First-principles data

Crystal, Space group, System, Method, Remark, Result, measured
monoclinic GaAlS2Se, "Cm, No. 8", +0.5% biaxial strain in the (100) plane, HSE06 hybrid DFT, -, calculated minimum direct band gap 3.066 eV; ΔE vs. the undeformed cell 0.315 meV/atom; mean in-plane stress σ∥ (positive = tensile) 0.426 GPa, -
orthorhombic NbTa2W3, "Cmm2, No. 35", -, optPBE-vdW, -, volume 17.2 Å^3/atom, -
rhombohedral zinc sulfide (ZnS), "R-3m, No. 166", -, HSE06+D3(BJ), -, calculated Eg 3.11 eV, "ZnS (β, F-43m): band gap 3.6 eV (0 K)"
h-boron nitride, "P63/mmc, No. 194", -1.2% biaxial strain in the (0001) plane, MN15, -, calculated Eg 7.08 eV, "unstrained BN (hexagonal, P63/mmc): band gap 6.4 eV (approximate)"
Mn2B, I4/mcm, on the lattice of Co2B, r2SCAN meta-GGA, without LO-TO splitting, maximum zone-center phonon frequency (no LO-TO splitting) 644 1/cm, -
rhombohedral MgSc2Te4, "R-3m, No. 166", -, BEEF-vdW, -, formation enthalpy -1.06 eV per atom, -
rhombohedral HgGa4As4Se, "R3m, No. 160", -, HSEsol+SOC, -, calculated minimum direct band gap 0.702 eV, -
orthorhombic YPtAuAg, "F222, No. 22", -, SG4, -, volume 18.1 Å^3/atom, -
trigonal RbK3Na2Sb2, "P3m1, No. 156", -, LC-ωPBE, -, compression modulus 17 GPa, -
rhombohedral Sr2BN2I, "R-3m, No. 166", -, HSE06 hybrid DFT, -, calculated minimum direct band gap 3.913 eV, -
tetragonal Nb2RhSi2, "P4/mbm, No. 127", -, HISS, -, density of states within about 0.2 eV of the Fermi energy 0.443 states/eV per atom, -
tetragonal CsRb2KH4, "P4/mmm, No. 123", -4.5% biaxial strain in the (001) plane, DFT (PBEsol), -, lowest ω_opt(Γ) (< 0 if imaginary) 16.16 1/cm, -
IrPt, Pm-3m, -, r2SCAN meta-GGA, without LO-TO splitting, maximum zone-center phonon frequency (no LO-TO splitting) 136 1/cm, -
monoclinic Mg2Ge4S3Se3, "Cm, No. 8", -, HSE06 hybrid DFT, -, calculated minimum direct band gap 1.158 eV, -
orthorhombic ordered TiSi0.5Ge0.5, "Cmmm, No. 65", -, WC, doubtful: it includes the strain energy of another functional's geometry, formation enthalpy -0.57 eV per atom, -
BeZnSe2, R-3m, -, DFT-LDA, -, density of states within about 0.2 eV of the Fermi energy 0.223 states/eV per atom; average vF 4.608 10⁵ m/s, -